At the LAK on r2SCAN geometries level, a Zn atom (bonded to 4 O at 1.87 to 2.04 Å) in InGaZnO4 quenched into the amorphous state at 3 K ps⁻¹ (defect-free, melt-quenched sample 5) (remark: such values missed their lab check; a learned potential made the glass) shows a ⁶⁷Zn C_Q of -21.7 MHz.